Calculated properties

1. gas-phase reaction CoCl2 + H2 → CoHCl + HCl: PBE0-D3(BJ) size of the imaginary frequency along the reaction coordinate at the transition state 148 cm-1, d(H-H) of the breaking bond in the transition state 1.656 Å, d_TS(Co-Cl), breaking bond 2.579 Å, Cl···H separation in the TS structure for the nascent bond 1.329 Å, Co···H separation in the TS structure for the nascent bond 1.600 Å